* non-crystalline Sc2O3, one H2 molecule: PBE0-D3(BJ) on r²SCAN+rVV10 geometries (remark: not checked against measurements; a learned potential made the glass; for the intact gas, which may also react with the glass) median lowest-site insertion energy E_ins (5 cells, free-gas reference, negative = bound) 0.32 eV
* non-crystalline InGaZnO4, one N2 molecule: rev-vdW-DF2 on r²SCAN+rVV10 geometries (remark: not checked against measurements; a learned potential made the glass) median lowest-site insertion energy E_ins (5 cells, free-gas reference, negative = bound) 1.33 eV
* non-crystalline Zr2Al2O7, one triplet O2 molecule: r²SCAN on r²SCAN+rVV10 geometries (remark: not checked against measurements; a learned potential made the glass; the search can miss sites where the gas takes an electron or reacts; in some cells the gas is partly an ion, which semilocal DFT favours, or some of the gas's spin passes to the glass) median lowest-site insertion energy E_ins (5 cells, free-gas reference, negative = bound) 1.14 eV
* non-crystalline GeS2, one CO2 molecule: PBE0-D3(BJ) on r²SCAN+rVV10 geometries (remark: not checked against measurements; a learned potential made the glass; in some cells a structure isn't fully relaxed) median lowest-site insertion energy E_ins (5 cells, free-gas reference, negative = bound) -0.37 eV
* non-crystalline ZnSnO3, one H2 molecule: PBE0-D3(BJ) on r²SCAN+rVV10 geometries (remark: not checked against measurements; a learned potential made the glass; for the intact gas, which may also react with the glass; in some cells a lower site may be missing) median lowest-site insertion energy E_ins (3 cells, free-gas reference, negative = bound) 0.23 eV
* non-crystalline GeO2, one Ar atom: rev-vdW-DF2 on r²SCAN+rVV10 geometries (remark: not checked against measurements; a learned potential made the glass) median lowest-site insertion energy E_ins (5 cells, free-gas reference, negative = bound) -0.21 eV
* non-crystalline ZrSiO4, one Ne atom: r²SCAN+rVV10 (remark: not checked against measurements; a learned potential made the glass) median lowest-site insertion energy E_ins (5 cells, free-gas reference, negative = bound) -0.09 eV, incorporation energy with zero-point correction at the most stable site (from the free gas, negative if exothermic, median over 5 cells) -0.07 eV